First-principles data

Calculations on iron triantimonide skutterudite with GGA-PBEsol yield a density of states N(E) averaged over approximately EF ± 0.4 eV of 0.740 states/eV per atom, a spin polarization near EF of -57.80 % and a largest on-site spin moment of 0.856 μB.
Calculations on As_S (site 3 of 4) in Mo3ReS8 (No. 25) (x_As = 3.12%) with rev-vdW-DF2 (remark: doubtful: the average over energy may be far from the value at the Fermi level itself, and can even change the other way) yield a density of states N(E) averaged over approximately EF ± 0.4 eV of 0.236 states/eV per atom.
Calculations on W_Cu in Cu (copper) (on 1 of 27 sublattice sites) with GGA-PBE yield a density of states N(E) averaged over approximately EF ± 0.4 eV of 0.463 states/eV per atom.
With LDA, we obtain for As2CSc2Sr2 (No. 187) a density of states N(E) averaged over approximately EF ± 0.4 eV of 0.374 states/eV per atom.
Calculations on Ga2MgSc2 (No. 127) with GGA-PBE yield a density of states N(E) averaged over approximately EF ± 0.4 eV of 0.703 states/eV per atom.
Calculations on Mn3CuAu2Sn2 (Amm2) with AM05 yield a density of states N(E) averaged over approximately EF ± 0.4 eV of 0.726 states/eV per atom, a spin polarization near EF of -34.49 % and a largest on-site spin moment of 3.332 μB.
Calculations on As_Se in TaSe2 (tantalum diselenide) (No. 194) (on 1 of 16 sublattice sites) with optB88-vdW yield a density of states N(E) averaged over approximately EF ± 0.4 eV of 0.674 states/eV per atom.
With PW91, we obtain for Pt4Ru (No. 139) a density of states N(E) averaged over approximately EF ± 0.4 eV of 1.279 states/eV per atom.
Calculations on N_C in C2SiTi3 (No. 194) (on 1 of 16 sublattice sites) with GGA-PBEsol yield a density of states N(E) averaged over approximately EF ± 0.4 eV of 0.307 states/eV per atom.
With GGA-PBEsol, we obtain for Sb_Si (next to 1 Pd, 5 Pt and 2 Si) in GePdPt3Si3 (No. 6) (on 1 of 12 sublattice sites) a density of states N(E) averaged over approximately EF ± 0.4 eV of 0.276 states/eV per atom.
Calculations on HfO6RuSr2 (No. 87) with TPSS yield a density of states N(E) averaged over approximately EF ± 0.4 eV of 0.257 states/eV per atom, a spin polarization near EF of -83.06 % and a largest on-site spin moment of 1.389 μB.
Calculations on Zn substituting for Ga (next to 2 Ga and 10 Pt) in Pt5Ga3 (Cmmm) (1 in 12) with r²SCAN yield a density of states N(E) averaged over approximately EF ± 0.4 eV of 0.268 states/eV per atom.